Computed values

Ti$_{10}$Mn$_{8}$FeRu [I4/mmm, tetragonal] / DFT-r2SCAN (remark: doubtful) / density of states within about 0.4 eV of the Fermi energy 0.813 states/eV per atom / spin polarization P close to the Fermi level -63.19 % / maximum site-projected spin moment 2.150 Bohr magnetons / ΔH$_{mix}$ relative to Ti$_{5}$Mn$_{4}$Fe (P4/mmm) and Ti$_{5}$Mn$_{4}$Ru (P4/mmm) 2.658 meV per atom
La$_{2}$YPt$_{2}$ [P4/mbm, tetragonal], neutral vacant Y site, 30-atom supercell / SG4 / density of states within about 0.4 eV of the Fermi energy 0.903 states/eV per atom
Sb$_{5}$Se$_{5}$S$_{2}$ [C2/m, monoclinic] / DFT-r2SCAN / density of states within about 0.4 eV of the Fermi energy 0.293 states/eV per atom
Pt$_{4}$PdCu$_{7}$ [P$\bar{3}$m1, trigonal], substitutional Mn on the Cu site (site 1 of 4), doped with 14.3% manganese / TPSS / density of states within about 0.4 eV of the Fermi energy 0.523 states/eV per atom / spin polarization P close to the Fermi level -3.77 % / net spin magnetic moment per cell 4.097 Bohr magnetons / maximum site-projected spin moment 3.502 Bohr magnetons